Computed values

Within r2SCAN meta-GGA, BaZn$_2$ (No. 15) is found to have a Δa/a$_0$ in percent at a ΔV/V$_0$ of 1% of 0.25, a relative change in lattice constant b (%) for a volume expansion of 1% of 0.43 and a relative change in cell parameter c (%) for a relative volume change of 1% of 0.36.